When an Al atom (bonded to 6 O at 1.86 to 2.06 Å; 5.2 Å into the amorphous Al2O3 from the interface) in a stack of Al$_2$O$_3$ on GaSb(001) (Ga-term.) is calculated with HSE06 ΔSCF (remark: atoms' shifts narrowly missed their lab check; one small model of the interface; the frozen core made Al's shifts 12% off in test molecules), the Al 2p XPS peak shift towards higher binding energy from the average position inside the amorphous Al$_2$O$_3$ is -0.41 eV.